{"formula": "CdZn2S2Te", "sg": "Imm2, orthorhombic", "case": "Br atom occupying a Te lattice site, 1/5 substitution", "xc": "AM05", "remark": "doubtful: it includes the strain energy of another functional's geometry", "energy of substitution [eV]": 0.19}
{"formula": "ZnTa2O6", "sg": "P42/mnm", "case": "Mo substituting for Zn, 1 in 4", "xc": "HSE06", "remark": "doubtful: two programs disagree under PBEsol", "largest atomic spin magnetic moment [Bohr magnetons]": 1.402}